DFT results

formula, symmetry, functional, C44 [GPa], Poisson's ratio (Hill), polycrystalline P-wave velocity [km/s], polycrystalline transverse sound velocity [km/s], ΘD (elastic) [K]
Al2S2Se, "I41md, no. 109", PET-MAD-S 1.6 (machine-learned potential), 23.50, 0.212, 4.815, 2.909, 329.3